First-principles data

Calculations on HfZrTiSe₆ in #156 with PBE+D3(BJ) yield an E_f of -1.25 eV per atom.